crystal  space group  method  result
Fe1 La2 O6 Tl1  P2₁/c, No. 14  r2SCAN+U  number of 6s electrons per thallium atom in filled states 0.7; occupied Tl 6s band center relative to the valence band maximum -6.20 eV; number of 6p electrons per thallium atom in filled states 0.7; occupied Tl 6p band center relative to the valence band maximum -3.47 eV; number of 2p electrons per oxygen atom in filled states 4.9; occupied O 2p band center relative to the valence band maximum -2.45 eV
C₁₂H₁₂N₆O₄  P1̄, No. 2  r2SCAN+rVV10  number of 2p electrons per nitrogen atom in filled states 3.1; occupied N 2p band center relative to the valence band maximum -4.51 eV